Simulation summary

Compound & Symmetry & Method & Magnetization M [μB/atom] \\
\hline
CCl2F2 & Fdd2 & r2SCAN+D4 & 0.00 \\